Formula  Symmetry  Case  Functional  Remark  Relaxation volume (charge +1, Fermi level at the valence band top) [Å³]  Relaxation volume (charge +1, Fermi level at the conduction band bottom) [Å³]  Slope of the formation energy with tensile biaxial strain in the (001) plane (charge +1, Fermi level at the valence band top) [meV/%]  Slope of the formation energy with tensile strain under uniaxial stress along [100] (charge +1, Fermi level at the valence band top, minimum over orientations) [meV/%]  Slope of the formation energy with tensile strain under uniaxial stress along [100] (charge +1, Fermi level at the valence band top, maximum over orientations) [meV/%]
4H-SiC  P6_3mc  point defect Os(Si), charge-state-specific ground-state geometry  r²SCAN  not checked against measurements  5.8  6.2  -197  -83  -71